Computed values

Compound & Space group & Theory & Density of states N(E) averaged over approximately EF ± 0.2 eV [states/eV per atom] \\
\hline
Ti4Zn & I4/mmm & r2SCAN+SOC & 1.227 \\